Task: estimate the DFT (r2SCAN) result for BaFeP2Rh (space group I-4m2).
Answer: N(E) within ~0.2 eV of E_F 0.363 states/eV per atom

Q: What does hybrid DFT (HSE06) give for Ca3Ga6BiSb2 (space group C2/m)?
A: The N(E) within ~0.4 eV of E_F is 0.335 states/eV per atom.

Task: estimate the DFT (r2SCAN) result for CoMgZr (space group Cmcm).
Answer: calculated E_g 0.00 eV

Q: What does DFT (LDA) give for Li3Pb (space group Fm-3m) (at 3 GPa) (remark: without LO-TO splitting)?
A: The highest phonon wavenumber at q = 0 (without LO–TO splitting) is 391 1/cm.

Q: What does DFT (PBEsol) give for Cu2GeO3 (space group Cc)?
A: The arithmetic mean of the Voigt and Reuss shear moduli is 22.59 GPa, the E_VRH is 61.54 GPa, the VRH Poisson's ratio is 0.362, the polycrystalline longitudinal sound velocity is 4.320 km s⁻¹, the v_t (polycrystal) is 2.007 km s⁻¹ and the Debye temperature from elastic constants is 292.1 K.

Task: estimate the DFT (PBEsol) result for ordered ZrTa0.5Nb0.5O4F (space group P2).
Answer: cell volume per atom 13.2 Å³ per atom

Task: estimate the EAM (force field) result for Ag2AuPd9 (space group P-3m1).
Answer: v_t (polycrystal) 1.853 km s⁻¹ and Debye temperature from elastic constants 251.7 K

Q: What does DFT (PBEsol) give for ordered Sn0.25Si0.25Ge0.5 (space group R3m) (ε_biax = -3% in the (0001) plane)?
A: The calculated E_g is 0.00 eV.